DFT results

| formula | case | theory | remark | result |
|---|---|---|---|---|
| α-cristobalite SiO2(101) with 4.9 single silanols per nm² | band of the Si-O stretch of OH bonded to Si (mixed with the motion of the slab's own bonds; one mode per cell) at the reacting site before the step O-HfBr3* + H2S → O-HfBr2(SH)* + HBr (earlier: HfBr4 binds at O-H and loses Br as HBr), 1.6 nm² cell | rev-vdW-DF2 | - | average length of the stretching bonds 1.634 Å |
| hydroxylated α-Al2O3(0001) with a bridging OH density of 15.3 nm⁻² | band of the antisymmetric C-H stretch of CH3 bonded to Si (6 modes per cell) at the reacting site before the step O-SiMe3* + ZnEt2 → O-ZnEt* + SiMe3Et (earlier: SiMe3(NMe2) binds at O-H and loses NMe2 as HNMe2), 1.4 nm² supercell | r2SCAN+rVV10 | - | average length of the stretching bonds 1.095 Å; Cartesian interatomic force constant along the bond 29.8 eV/Å² |
| otherwise H-terminated Si(110) | band of the Ge-Si stretch of SiH3 bonded to Ge (one mode per cell) at the reacting site after the step Si2H6(g) → SiH3* + SiH3* (at two bonded surface atoms (bare Si and bare Ge)), 1.3 nm² supercell | r2SCAN+rVV10 | the product may have lower forms | average length of the stretching bonds 2.397 Å; Cartesian interatomic force constant along the bond 7.8 eV/Å² |
| clean (0001) surface of ruthenium | band of the antisymmetric Ru-O stretch of O bonded to C and three Ru (mixed with the skeletal bend at Ru bonded to O and 9 Ru; 2 modes per cell) at the reacting site before the step OMe* → H2C=O* + H* (earlier: OMe is adsorbed alone), 1.0 nm² supercell | rev-vdW-DF2 | - | average length of the stretching bonds 2.153 Å |
| β-Si3N4(0001) with 6.0 OH and 6.0 NH per nm² | band of the Si-O stretch of OH bonded to Si (2 modes per cell) at the reacting site before the step O-H* + SiMe3(NMe2) → O-SiMe3* + HNMe2, 1.5 nm² cell | PBEsol | - | average length of the stretching bonds 1.638 Å |
| hydroxylated hexagonal La2O3(0001), with 10.0 OH per nm² | band of the symmetric Si-C stretch of CH3 bonded to Si (one mode per cell) at the reacting site after the step O-H* + SiMe3(NMe2) → O-SiMe3* + HNMe2, 1.2 nm² cell | r2SCAN+rVV10 | one of several forms of this termination; the product may have lower forms | average length of the stretching bonds 1.879 Å; Cartesian interatomic force constant along the bond 14.0 eV/Å² |
| hydroxylated monoclinic HfO2(-111), with 2.3 terminal OH and 2.3 bridging OH per nm² | band of the symmetric C-H stretch of CH2 bonded to C and Si (one mode per cell) at the reacting site after the step O-H* + Si(nPr)Cl3 → O-Si(nPr)Cl2* + HCl, 1.3 nm² cell | r2SCAN+rVV10 | the product may have lower forms | average length of the stretching bonds 1.097 Å; Cartesian interatomic force constant along the bond 29.0 eV/Å² |
| OH-terminated amorphous InGaZnO4 (6.9 OH nm⁻²) | band of the O-H stretch of OH bonded to two Zn (one mode per cell) at the reacting site before the step O-H* + SiH3(NiPr2) → O-SiH3* + HNiPr2, 1.2 nm² supercell | r2SCAN+rVV10 | one small patch, and a learned potential made the glass | average length of the stretching bonds 0.965 Å; Cartesian interatomic force constant along the bond 48.8 eV/Å² |
| clean (110) surface of tungsten | band of the symmetric Si-C stretch of CH3 bonded to Si and W (one mode per cell) at the reacting site after the step SiMe3(NMe2) → SiMe3* + NMe2*, 1.1 nm² supercell | r2SCAN+rVV10 | the product may have lower forms | average length of the stretching bonds 1.917 Å; Cartesian interatomic force constant along the bond 10.0 eV/Å² |
| clean (110) surface of molybdenum | band of the symmetric Mo-C stretch of C bonded to Co, three Mo and O (mixed with the skeletal bend at C bonded to Co, three Mo and O; one mode per cell) at the reacting site after the step CoCp(CO)2 → Co(C5H5)(CO)* + CO*, 1.1 nm² supercell | PBEsol | the product may have lower forms | average length of the stretching bonds 2.182 Å |
| NH2/H-terminated GaN(10-10) (one NH2 on each surface Ga, one H on each surface N) | band of the free N-H stretch of hydrogen-bonded NH2 bonded to Ga (one mode per cell) at the reacting site after the step N-H* + HfCl4 → N-HfCl3* + HCl, 1.0 nm² supercell | r2SCAN+rVV10 | the product may have lower forms | average length of the stretching bonds 1.015 Å; Cartesian interatomic force constant along the bond 40.7 eV/Å² |
| clean (0001) surface of cobalt | band of the antisymmetric Hf-Cl stretch of Cl bonded to Hf (one mode per cell) at the reacting site after the step HfCl4 → HfCl3* + Cl*, 0.8 nm² supercell | r2SCAN+rVV10 | the product may have lower forms | average length of the stretching bonds 2.354 Å; Cartesian interatomic force constant along the bond 11.9 eV/Å² |
| clean (111) surface of rhodium | band of the C-C stretch of CH3 bonded to C (one mode per cell) at the reacting site before the step Et* + H* → C2H6 (earlier: C2H6 dissociates at a bond to H), 1.0 nm² supercell | PBEsol | - | average length of the stretching bonds 1.511 Å |
| NH2/H-terminated AlN(10-10) (one NH2 on each surface Al, one H on each surface N) | band of the antisymmetric N-C stretch of CH3 bonded to N (mixed with the rock of CH3 bonded to N; the lower in wavenumber of 2 such; one mode per cell) at the reacting site after the step N-H* + Hf(NMe2)4 → N-Hf(NMe2)3* + HNMe2, 0.9 nm² supercell | rev-vdW-DF2 | the product may have lower forms | average length of the stretching bonds 1.459 Å |
| clean (111) surface of iridium | band of the C-H stretch of CH3 bonded to C (the lower in wavenumber of 2 such; one mode per cell) at the reacting site after the step Pt(MeCp)Me3 → Pt(MeCp)Me2* + Me*, 1.0 nm² supercell | rev-vdW-DF2 | other bonds also changed, which the equation doesn't show; the product may have lower forms | average length of the stretching bonds 1.119 Å |